Calculated properties

At the PW91 level, Pt2Sn3 (P63/mmc) shows a theoretical energy gap of 0.00 eV.
At the DFT-LDA level, a CoNiGeSi(110) slab (Pmc21) (8.4 Å thick) shows a theoretical energy gap of 0.00 eV.
According to DFT (PBE), a PtPdSn8(100) slab (C222) (9.8 Å thick) has a theoretical energy gap of 0.00 eV.
According to DFT (PBE), Zr3Ru2WSi3 (Amm2) has a theoretical energy gap of 0.00 eV.
At the PBE+D3 level, a K3Cl2Br(001) slab (Immm) (13.8 Å thick) shows a theoretical energy gap of 4.18 eV.
At the DFT (PBEsol) level, the (100) surface of CaCoNiAs2 (I-4m2) (4.0 Å film) shows a theoretical energy gap of 0.00 eV.
At the HSE06@PBE level, the (110) surface of LiAlF4 (P-43m) (8.8 Å film) shows a theoretical energy gap of 8.92 eV.
At the BLYP level, a tantalum monosulfide(11-20) slab (P-6m2) (4.9 Å thick) shows a theoretical energy gap of 0.00 eV.